DFT results

When K on a lattice site in diamond cubic silicon [Fd-3m, #227] is calculated with DD-RSH-CAM, the distance between K and its nearest neighbor Si in the +1 charge state is 2.99 Å, the K displacement from the ideal lattice site, charge state +1 is 0.75 Å, the distance between K and its nearest neighbor Si in the 0 charge state is 2.78 Å, the K displacement from the ideal lattice site, charge state 0 is 1.27 Å, the distance between K and its nearest neighbor Si in the -1 charge state is 2.77 Å and the K displacement from the ideal lattice site, charge state -1 is 1.30 Å.